Simulation summary

Calculations on (3-aminopropyl)triethoxysilane adsorbed on methyl-terminated amorphous SiO₂ with residual OH (2.8 Si-CH₃ and 1.4 OH per nm²), a model of SiOCH (1.45 nm² periodic slab, gas held at 10 Pa) with transition-state theory on r2SCAN+rVV10 (remark: not checked against measurements; one patch of a glass that a learned potential made; the slab may have a lower form) yield a log10 θeq of the intact molecule at 250 °C, neglecting reactions of -4.2.